First-principles data

crystal	case	functional	remark	shortest bond from adsorbate H to surface P [Å]
H* on Si-terminated IrSi(011) (b < a < c) pre-covered with 10.2 P nm⁻²	cell cross-section 1.57 nm^2	rev-vdW-DF2	the surface itself rearranges	1.44